[PBEsol on r2SCAN+rVV10 geometries] FE KNbO3 (tetragonal, P4mm, (001) orientation) between the Co-terminated faces of two CoAl(001) electrodes shorted together, 17 cation planes thick, ending in NbO2, CsCl-type CoAl strained to fit the film, abrupt single-domain model (remark: the same calculation in r2SCAN+rVV10 missed its lab check; sensitive to the k-mesh; carriers spilled into the film in r2SCAN+rVV10, so barriers and fields reflect a pinned band edge, not the interface; includes any change in the interface's bonding): change in the interfacial barrier E_C − E_F on ferroelectric switching (P away from minus toward the electrode) = 0.71 eV
[transition-state theory on optB88-vdW//r2SCAN+rVV10] hydroxylated m-ZrO2(-111), bridging OH coverage 4.5 nm⁻², butanal adsorbed, 1.33 nm² cell, gas at 10 Pa (remark: not checked against measurements; includes a rearrangement of the surface): base-10 logarithm of the equilibrium fractional coverage of the intact adsorbate at 250 °C, without reactions = -2.9
[LAK on r2SCAN geometries] amorphous Ga-Zn mixed oxide with a molar Ga-to-Zn ratio of 1:1, O atom (bonded to 1 Ga and 3 Zn; 3.45 Å from the defect) at interstitial H (charge -1; as H on metal; nearest metals Zn at 1.7 Å, Zn at 1.9 Å, Ga at 2.4 Å, Ga at 3.2 Å and Zn at 3.3 Å) (remark: such values missed their lab check; a learned potential made the glass; usually not the lowest form at this charge): oxygen-17 quadrupolar coupling C_Q = -2.73 MHz
[CCSD(T)//ωB97X-D3(BJ)] gas-phase dissociation Sn(OH)(OiPr) → Sn(OH) + OiPr (remark: not checked against measurements): BDE at 0 K = 3.72 eV
[PBEsol on rescaled r2SCAN geometries] tetragonal TiAl3 (I4/mmm), N at a vacancy trap on the Ti sublattice (remark: not checked against measurements): log₁₀ c_v for 50% N trapping at 100 °C (c_v in vacancies per host atom) = -1.0, log₁₀ c_v for 50% N trapping at 400 °C (c_v in vacancies per host atom) = -1.0, log₁₀ c_v for 50% N trapping at 800 °C (c_v in vacancies per host atom) = -1.0
[HISS] cubic In2O3, H_i–V_O complex, net spin 1 μB at charge +2 and 0 μB at charge +1, in a metastable form at charge +1 (remark: one charge is never the lowest (negative U); the pair isn't bound at some charges; the host also self-traps holes; such values missed their lab check): emission linewidth at 0 K for hole capture by the +1 charge state = 0.42 eV
[scalar-relativistic r2SCAN] homonuclear pair of neutral platinum atoms in isolation, lowest electronic state found, relative to the separate atoms (remark: not checked against measurements): potential energy of interaction with the atoms 1 Å apart = 328.3 eV, potential energy of interaction with the atoms 1.1 Å apart = 202.6 eV
[GGA-PBEsol] Si2N2O (Cmc21), Na migration by the interstitial mechanism, path: the lowest for long-range travel along one line, charge +1 (remark: not checked against measurements): migration barrier = 0.50 eV, migration volume (positive if pressure raises the barrier) = 4.4 Å³, rate of change of the diffusion barrier with equibiaxial tensile strain in the (001) plane = -50 meV/%, strain sensitivity of the diffusion (migration) barrier, ∂E_m/∂ε, uniaxial stress along [100], tension positive = 14 meV/%
[r2SCAN + SOC] hexagonal Y5Ge3 (P63/mcm), r2SCAN structure: average Fermi velocity = 2.41 ×10⁵ m/s
[r2SCAN+rVV10] Si0.5Ge0.5(100)-(2×1), with one H on each dimer atom, etch step (*Ge)(*GeH)(*Si)SiH + HF(g) → (*GeH)(*Si)SiHF + *GeH (HF breaking the Si-Ge back bond), at the Si that starts bonded to H at 1.49, Si at 2.36, Ge at 2.40 and Ge at 2.45 Å, whose 2.40 Å bond breaks, 1.22 nm² cell (remark: one random arrangement of the alloy): change in outward dipole moment per cell from the initial surface to the transition state = -0.07 e Å, transition-state Hirshfeld charge of the reacting germanium atom = -0.03 e, transition-state Hirshfeld charge of the reacting silicon atom = 0.16 e, transition-state Hirshfeld charge of the reacting fluorine atom = -0.11 e, transition-state Hirshfeld charge of the reacting hydrogen atom = 0.06 e, change in the slab's outward dipole per simulation cell from the unreacted surface to the products before desorption = -0.12 e Å
[r²SCAN] oxygen vacancy in amorphous mixed In–Ga oxide, metal ratio In:Ga = 1:1 (remark: a learned potential made the glass; not checked against measurements; the RPA puts such levels lower in energy): σ over samples of E(+2/0), each charge state at its most stable site = 0.11 eV
[HSE] O vacancy close to the Al0.25Ga0.75N(0001)/Al2O3 interface, 2.7 Å into the amorphous Al2O3 from interface 1, the Ga face, (0001), of Al0.25Ga0.75N against Al2O3, at a site bonded to 4 Al, Fermi level at the VBM of Al0.25Ga0.75N, against O2 molecules (remark: one site in one model; not converged with the cell's size; a lower structure may be missing; not checked against measurements): defect formation energy E_f for q = +2 = -1.22 eV
[r2SCAN + SOC + Boltzmann transport with a constant mean free path] L21 ScPd2Ga, r2SCAN structure (remark: the same calculation in r2SCAN missed its lab check; the lattice has imaginary phonons at 295 K in one or more functionals): ordinary Hall coefficient R_0 in the weak-field limit at 295 K (negative for electron-like carriers) = 1.00 ×10⁻¹⁰ m³/C
[r2SCAN + T-matrix and Boltzmann transport] c-BN, point defect Si_N, charge -1, no free-carrier scattering (remark: this method missed its lab check on dopants that give free carriers; the defect's scattering is probably a little low): lattice thermal conductivity at 300 K for a defect concentration of 1 × 10¹⁷ cm⁻³ = 813 W/(m·K), phonon thermal conductivity at 300 K and a defect density of 1 × 10¹⁸ cm⁻³ = 802 W/(m·K), lattice thermal conductivity (LTC) with 1 × 10^19 defects/cm^3 at T = 300 K = 723 W/(m·K), phonon thermal conductivity at 300 K and a defect density of 1 × 10²⁰ cm⁻³ = 480 W/(m·K), phonon thermal conductivity at 300 K and a defect density of 1 × 10²¹ cm⁻³ = 228 W/(m·K)
[PBE0-D3(BJ)//ωB97X-D3(BJ)] the gas-phase dissociative ionization e⁻ + RhF4 → RhF3 + F⁺ + 2 e⁻ (remark: not checked against measurements): thermodynamic threshold (T = 0 K) = 20.16 eV
[ωB97X-D3(BJ)] gaseous AsOF3, name: trifluorooxoarsenic: vibrational zero-point energy = 0.303 eV, smallest harmonic wavenumber = 245 cm-1, highest harmonic frequency = 1085 cm-1